* Bi(0001) on Nb2O5(111) (B-type pentoxide structure): r²SCAN+rVV10 (remark: this method failed a lab check: a work of adhesion's change between two substrates) work of separation (WoS) 0.32 J/m^2, min(W$_{sep}$, 2γ_metal) 0.32 J/m^2
* film of Au(001) on ZrN(001): r²SCAN+rVV10 work of separation (WoS) 2.44 J/m^2, min(W$_{sep}$, 2γ_metal) 2.44 J/m^2, contact angle 41 degrees, interface distance d$_{int}$ 2.39 angstrom
* ZnAl$_2$Se$_4$(100) on Ge(100): r²SCAN+rVV10 work of interfacial separation 0.97 J/m^2, shortest interatomic distance across the interface 2.39 angstrom, interfacial dipole energy 1.10 eV
* P42/mnm MoO2(100) on Pnnm RuAs2(010): r²SCAN+rVV10 (remark: this method failed a lab check: work of separation) work of interfacial separation 0.76 J/m^2
* tetragonal GeO$_2$(110) on InAs(110): r²SCAN+rVV10 work of interfacial separation 1.11 J/m^2, shortest interatomic distance across the interface 2.16 angstrom, interfacial dipole energy 1.48 eV
* Ta(110) on ZrO2(001) (baddeleyite structure): r²SCAN+rVV10 (remark: this method failed a lab check: a work of adhesion's change between two substrates) work of separation (WoS) 2.56 J/m^2, min(W$_{sep}$, 2γ_metal) 2.56 J/m^2, contact angle 96 degrees
* NaHoS$_2$(0001) on Cu$_2$CdSiSe$_4$(010): r²SCAN+rVV10 work of interfacial separation 0.32 J/m^2, shortest interatomic distance across the interface 3.01 angstrom, interfacial dipole energy -0.90 eV
* CaF$_2$(111) on CeO$_2$(111): r²SCAN+rVV10 work of interfacial separation 1.42 J/m^2, shortest interatomic distance across the interface 2.41 angstrom, interfacial dipole energy -0.03 eV
* TiAlN$_2$(001) [rock salt (100)] on cubic GeTe(100): r²SCAN+rVV10 (remark: this method failed a lab check: work of separation) work of interfacial separation 1.35 J/m^2
* V$_3$Ge(100) on TmMg(100): r²SCAN+rVV10 work of interfacial separation 2.96 J/m^2, shortest interatomic distance across the interface 2.72 angstrom, work function difference (V$_3$Ge minus TmMg) 1.10 eV
* Fm-3m ThSe(100) on Pm-3m MgAg(100): r²SCAN+rVV10 work of interfacial separation 1.27 J/m^2, shortest interatomic distance across the interface 2.74 angstrom, work function difference (ThSe minus MgAg) -1.54 eV
* I4/m Nb5Se4(100) on P6222 NbGe2(10-10): r²SCAN+rVV10 work of interfacial separation 1.10 J/m^2, shortest interatomic distance across the interface 2.64 angstrom, work function difference (Nb$_5$Se$_4$ minus NbGe$_2$) 0.23 eV
* YbHg(111) on V$_2$AlC(0001): r²SCAN+rVV10 work of interfacial separation 2.84 J/m^2, shortest interatomic distance across the interface 2.79 angstrom, work function difference (YbHg minus V$_2$AlC) -1.04 eV
* La$_3$TaO$_7$(100) on Sr$_2$ZnN$_2$(001): r²SCAN+rVV10 work of interfacial separation 1.12 J/m^2, shortest interatomic distance across the interface 2.44 angstrom, interfacial dipole energy -0.47 eV
* P63/mmc Lu(10-10) on I41/amd Sn(101): r²SCAN+rVV10 work of interfacial separation 2.55 J/m^2, shortest interatomic distance across the interface 3.00 angstrom, work function difference (Lu minus Sn) -0.56 eV
* orthorhombic perovskite BaTiO$_3$(100) on CaSe(100): r²SCAN+rVV10 work of interfacial separation 1.51 J/m^2, shortest interatomic distance across the interface 2.56 angstrom, interfacial dipole energy -0.22 eV